- diffusion of the interstitial O along the coincidence interface of Si-terminated CoSi2(111) with bcc Ta(110), matched at 5:8 surface cells, rotated by 24.7°, Ta strained by 0.5% and -1.5%: r2SCAN (remark: this method missed its lab check; an idealized interface) migration energy barrier in the [-101] direction 1.14 eV, migration energy barrier in the [1-21] direction 1.14 eV, lowest activation energy for migration along the boundary minus that in the bulk -0.01 eV, migration barrier in the easiest direction minus the bulk's, plus the segregation energy -2.87 eV
- RhSi [Pnma], Ir migration by the vacancy mechanism, starting from Ir on Si's site and a vacancy of Si, whose lowest pair has Ir moved to Rh's site, axes b < a < c: optB86b-vdW on r2SCAN geometries (remark: not checked against measurements; activation energies built on it missed their lab check) diffusion barrier along [010] 0.82 eV, upper limit on the migration energy for diffusion in all three dimensions 1.69 eV, energy of the highest solute–vacancy exchange transition state above the lowest-energy solute–vacancy pair 0.82 eV
- diffusion of the pair of substitutional Cu and a vacancy on Ni sites in bulk CsCl-type NiAl: PBEsol (remark: not checked against measurements) barrier to migration 2.67 eV
- hexagonal WC [#187], vacancy-mediated Ir diffusion, on C's site, paired with a vacancy of C: RPBE on r2SCAN geometries (remark: not checked against measurements; activation energies built on it missed their lab check) activation energy for migration within the (001) plane 3.82 eV, upper limit on the migration energy for diffusion in all three dimensions 4.73 eV, energy of the highest solute–vacancy exchange transition state above the lowest-energy solute–vacancy pair 3.82 eV
- Mo3Si [Pm-3n], Zr migration by the vacancy mechanism, on Mo's site, paired with a vacancy of Mo: PBEsol on r2SCAN geometries (remark: not checked against measurements; activation energies built on it missed their lab check) migration barrier in all three dimensions 3.62 eV, energy of the highest solute–vacancy exchange transition state above the lowest-energy solute–vacancy pair 3.50 eV
- TiB2 [P6/mmm], Mg migration by the vacancy mechanism, on Ti's site, paired with a vacancy of Ti: r2SCAN (remark: not checked against measurements; activation energies built on it missed their lab check) activation energy for migration within the (001) plane 5.65 eV, upper limit on the migration energy for diffusion in all three dimensions 8.66 eV, energy of the highest solute–vacancy exchange transition state above the lowest-energy solute–vacancy pair 2.76 eV
- TiAlN2 [I41/amd], Sb migration by the interstitial mechanism, an ordered alloy: RPBE on r2SCAN geometries (remark: not checked against measurements) diffusion barrier along [100] 2.36 eV, activation energy for migration within the (001) plane 2.58 eV, migration barrier in all three dimensions 2.79 eV, dissolution energy of Sb at the rate-limiting saddle point (reference: bulk antimony) 15.68 eV, relative energy of the true interstitial configuration, referenced to the most stable configuration with the atom on a host site 1.28 eV, interstitial migration energy Em along a path that never takes a substitutional site 1.08 eV
- cubic RhAl [#221], vacancy-mediated Fe diffusion, on Al's site, paired with a vacancy of Al: optB86b-vdW on r2SCAN geometries (remark: not checked against measurements; activation energies built on it missed their lab check) migration barrier in all three dimensions 2.52 eV, energy of the highest solute–vacancy exchange transition state above the lowest-energy solute–vacancy pair 2.52 eV
- cubic BN [#216], Ge diffusing interstitially, path: the lowest for long-range travel, charge +2: HSE06 (remark: not checked against measurements) activation barrier for hopping 5.01 eV
- diffusion of the pair of substitutional F and a vacancy on N sites in bulk rock-salt TiN: RPBE (remark: not checked against measurements) barrier to migration 2.62 eV
- diffusion of the Si vacancy along the coincidence interface of Si-terminated NiSi2(111) with Ta-terminated WC-type TaN(0001), matched at 7:12 surface cells, rotated by 10.9°, TaN strained by -1% and -1%: RPBE (remark: the same calculation in r2SCAN missed its lab check; an idealized interface) migration energy barrier in the [-101] direction 1.11 eV, migration energy barrier in the [1-21] direction 1.11 eV, lowest activation energy for migration along the boundary minus that in the bulk -0.09 eV, migration barrier in the easiest direction minus the bulk's, plus the segregation energy -0.11 eV
- tetragonal Nb4N3 [#139], vacancy-mediated Ti diffusion, on Nb's site, paired with a vacancy of Nb: optB86b-vdW on r2SCAN geometries (remark: not checked against measurements; activation energies built on it missed their lab check) activation energy for migration within the (001) plane 3.53 eV, upper limit on the migration energy for diffusion in all three dimensions 4.18 eV, energy of the highest solute–vacancy exchange transition state above the lowest-energy solute–vacancy pair 3.53 eV
- hexagonal NbB2 [#191], Ga diffusing interstitially: PBEsol on r2SCAN geometries (remark: not checked against measurements) migration barrier in all three dimensions 3.73 eV, dissolution energy of Ga at the rate-limiting saddle point (reference: bulk gallium) 12.08 eV, relative energy of the true interstitial configuration, referenced to the most stable configuration with the atom on a host site 3.45 eV, interstitial migration energy Em along a path that never takes a substitutional site 0.27 eV
- 3C-SiC [#216], Mo diffusing interstitially, path: the lowest for long-range travel, charge +1: r2SCAN (remark: not checked against measurements) activation barrier for hopping 1.68 eV, migration volume ΔVm = ∂Em/∂P 0.2 Å³, dE_m/dε for in-plane biaxial strain, (001) plane (ε > 0 in tension, min. over orientations) -12 meV/%, highest slope of migration energy vs. tensile biaxial strain in the (001) plane among hop orientations 12 meV/%, lower limit over orientations of the slope of hopping barrier versus tensile strain, uniaxial loading along [110] -29 meV/%, max. dE_m/dε over orientations (uniaxial stress ∥ [110], tensile ε > 0) 29 meV/%
- hexagonal Ti [#194], Ir diffusing interstitially: PBEsol on r2SCAN geometries (remark: not checked against measurements; activation energies built on it missed their lab check) migration barrier in all three dimensions 0.32 eV
- tetragonal Ti2CN [#141], Cd diffusing interstitially, an ordered alloy: PBEsol on r2SCAN geometries (remark: not checked against measurements) diffusion barrier along [100] 2.15 eV, migration barrier in all three dimensions 2.47 eV, dissolution energy of Cd at the rate-limiting saddle point (reference: bulk cadmium) 13.73 eV, relative energy of the true interstitial configuration, referenced to the most stable configuration with the atom on a host site 1.34 eV, interstitial migration energy Em along a path that never takes a substitutional site 0.81 eV